[DFT (PBEsol)] alpha-cristobalite SiO2 (101) surface carrying 4.9 × 10¹⁴ single silanols/cm², band of the O-H stretch of hydrogen-bonded OH bonded to Si (2 modes per cell) at the reacting site before the step Hf-O-H* + ZnEt2 → Hf-O-ZnEt* + C2H6 (earlier: HfCl4 binds at O-H and loses Cl as HCl, then H2O replaces the grafted group's Cl with OH, releasing HCl (three times)), computational cell 1.6 nm² in area: d_avg of the bonds involved in the stretching mode = 1.004 Å